Ru2As2TeSe (space group P-1) by HSE06 -> theoretical Eg (direct) 1.644 eV